H-covered Si0.5Ge0.5(001)-2×1, coherently strained to Si (−2.0% in-plane strain), reaction H* + H* → H2(g) (recombinative desorption) at neighbouring atoms of two dimers in one row (Si-H and Ge-H), 2.36 nm² supercell
functional: transition-state theory on HSE06-D3(BJ)//r2SCAN+rVV10
remark: r2SCAN+rVV10 missed its lab check on barriers; one random arrangement of the alloy
log10 of the rate constant in s⁻¹ at 400 °C: -0.8
log10 of the rate constant in s⁻¹ at 600 °C: 2.7
log10 of the rate constant in s⁻¹ at 800 °C: 4.9
log10 of the rate constant in s⁻¹ at 1000 °C: 6.4

amorphous indium gallium zinc oxide with an atomic ratio of In:Ga:Zn = 10:1:1, Zn atom (bonded to 4 O; 2.76 Å from the defect) at an O vacancy holding two H (charge +2; as one H on metal and a hydroxyl; the missing O was bonded to 2 In, 1 Ga and 1 Zn; nearest metals In at 2.1 Å, Zn at 2.2 Å, In at 2.2 Å, Ga at 2.4 Å and Ga at 3.7 Å)
functional: HSE06 on r2SCAN geometries
remark: such values missed their lab check; a learned potential made the glass
C_Q(⁶⁷Zn): 28.7 MHz

substitutional F at the O site in a-InGaZnO with In:Ga:Zn = 2:1:1, in place of an O atom that was bonded to Zn at 1.99 and 2.02 Å and In at 2.15 and 2.17 Å, Fermi level at the bottom of the conduction band, with 1/2 F2 and 1/2 O2 as references
functional: HSE06
remark: a learned potential made the glass; not checked against measurements; one site in one model
defect formation energy E^f[X^q] for q = +1: -0.79 eV

Pt (Fm-3m), in shear on (110) along [001], other stresses relaxed
functional: r²SCAN
remark: a lower, probably false magnetic state was set aside; sensitive to the electronic smearing
Cauchy shear stress at 1.4% shear strain: 0.71 GPa
Cauchy shear stress at 3.5% shear strain: 1.77 GPa